Sr-Ag-Bi compound Sr<sub>2</sub>AgBi [Fm-3m] by r²SCAN -> energy of formation -0.73 eV/atom
OsAsP [Pmn2<sub>1</sub>] by r²SCAN -> energy given off on taking up O2 5.21 eV per molecule, mass that the first step takes up as O2 13.5 %
AcBiNi2O6 [R3] by r²SCAN+U -> largest atomic moment 1.65 μB, magnetisation 0.00 T, lead of parallel spins over the best other order -76 meV per magnetic atom
Zr4Co2In5 [P2/m] by r²SCAN -> net moment 0.00 μB/atom
GdSeI [Pmmn] by r²SCAN+rVV10 -> largest atomic moment 6.99 μB, magnetisation 0.00 T, lead of parallel spins over the best other order -4 meV per magnetic atom
NaAgPdBr6 [R3] by HSE06 -> calculated band gap 1.19 eV
bismuth oxyfluoride [R-3m] by HSE06 -> calculated least direct gap 4.43 eV; vs expt.: BiOF (P4/nmm): band gap = 3.64 eV
Y2TaReN6 [Pc] by HSE06 -> calculated least direct gap 1.77 eV